First-principles data

compound & space group & system & method & remark & ballistic conductance per unit width at E − E$_F$ = -0.2 eV [G₀/nm] & ballistic conductance per unit width at E − E$_F$ = -0.1 eV [G₀/nm] & ballistic conductance per unit width at E − E$_F$ = +0.1 eV [G₀/nm] & ballistic conductance per unit width at E − E$_F$ = +0.2 eV [G₀/nm] \\
\hline
Cu & Fm$\bar{3}$m & freestanding 0.72 nm thick membrane with (100) surface orientation, made, 4 atomic planes, ordered array of 7.8 Cl adatoms per nm² on the upper surface, at 300 K, current flow in the [011] direction & RPBE on rescaled r2SCAN geometries & not checked against measurements & 7.52 & 7.67 & 5.66 & 5.51 \\